Simulation summary

Compound; Theory; Remark; Result
P41212 TeO2(100) on P4/nmm LiOH(001); r²SCAN+rVV10 with HSE06 band edges; -; "band offset VBM(TeO2) − VBM(LiOH) 0.82 eV; band offset CBM(TeO2) − CBM(LiOH) -1.24 eV"
cubic Gd3Ga5O12(110)/tetragonal AgAlSe2(101) interface; r²SCAN+rVV10 with HSE06 band edges; 4f levels left out; "band offset VBM(Gd3Ga5O12) − VBM(AgAlSe2) -2.54 eV; band offset CBM(Gd3Ga5O12) − CBM(AgAlSe2) 0.35 eV"
orthorhombic LaScO3(001)/cubic SrF2(110) interface; r²SCAN+rVV10 with HSE06 band edges; -; "band offset VBM(LaScO3) − VBM(SrF2) 3.00 eV; band offset CBM(LaScO3) − CBM(SrF2) -0.24 eV"
tetragonal AgInSe2(110)/cubic GaSb(110) interface; r²SCAN+rVV10 with HSE06 band edges; not checked against measurements; "band offset VBM(AgInSe2) − VBM(GaSb) -1.03 eV; band offset CBM(AgInSe2) − CBM(GaSb) -0.76 eV"
Fm-3m PbSe(110) on Fm-3m Rb2S(110); r²SCAN+rVV10 with HSE06 band edges; -; band offset VBM(PbSe) − VBM(Rb2S) 1.32 eV
cubic FeS2(100)/cubic SrTiO3(100) interface; r²SCAN+rVV10 with HSE06 band edges; -; "band offset VBM(FeS2) − VBM(SrTiO3) 0.09 eV; band offset CBM(FeS2) − CBM(SrTiO3) -1.01 eV"
cubic ZrO2(110)/rhombohedral RhF3(10-14) interface; r²SCAN+rVV10 with HSE06 band edges; -; "band offset VBM(ZrO2) − VBM(RhF3) -0.16 eV; band offset CBM(ZrO2) − CBM(RhF3) 1.63 eV"
cubic InAs(110)/orthorhombic Au2O3(010) interface; r²SCAN+rVV10 with HSE06 band edges; -; "band offset VBM(InAs) − VBM(Au2O3) 0.67 eV; band offset CBM(InAs) − CBM(Au2O3) -1.54 eV"
Pmc21 ScAlN2(010) [wurtzite (10-10)] on Fm-3m SrO(100); r²SCAN+rVV10 with HSE06 band edges; -; "band offset VBM(ScAlN2) − VBM(SrO) 2.06 eV; band offset CBM(ScAlN2) − CBM(SrO) 1.49 eV"
tetragonal ZnSnAs2(100)/tetragonal MgGeAs2(001) interface; r²SCAN+rVV10 with dielectric-dependent hybrid r²SCAN band edges; not checked against measurements; "band offset VBM(ZnSnAs2) − VBM(MgGeAs2) 0.39 eV; band offset CBM(ZnSnAs2) − CBM(MgGeAs2) -0.67 eV"
cubic AlAs(110)/tetragonal Ca4Bi2O(001) interface; r²SCAN+rVV10 with HSE06 band edges; -; "band offset VBM(AlAs) − VBM(Ca4Bi2O) -1.37 eV; band offset CBM(AlAs) − CBM(Ca4Bi2O) -0.32 eV"
monoclinic Nb2O5(111)/rhombohedral BaNiF6(10-10) interface; r²SCAN+rVV10 with HSE06 band edges; -; "band offset VBM(Nb2O5) − VBM(BaNiF6) 2.49 eV; band offset CBM(Nb2O5) − CBM(BaNiF6) 2.61 eV"
hexagonal BN(0001)/rhombohedral Te4O9(0001) interface; r²SCAN+rVV10 with HSE06 band edges; -; "band offset VBM(BN) − VBM(Te4O9) 0.23 eV; band offset CBM(BN) − CBM(Te4O9) 2.12 eV"
tetragonal ZnGeAs2(101)/hexagonal WS2(0001) interface; r²SCAN+rVV10 with HSE06 band edges; -; "band offset VBM(ZnGeAs2) − VBM(WS2) 0.55 eV; band offset CBM(ZnGeAs2) − CBM(WS2) 0.06 eV"
cubic Si(100)/tetragonal MgGeP2(001) interface, coincidence cell 3; r²SCAN+rVV10 with HSE06 band edges; this method missed its lab check; "band offset VBM(Si) − VBM(MgGeP2) 0.13 eV; band offset CBM(Si) − CBM(MgGeP2) -0.84 eV"
cubic LaAlO3(110)/monoclinic Nb2O5(100) interface; r²SCAN+rVV10 with HSE06 band edges; -; "band offset VBM(LaAlO3) − VBM(Nb2O5) 0.31 eV; band offset CBM(LaAlO3) − CBM(Nb2O5) 1.07 eV"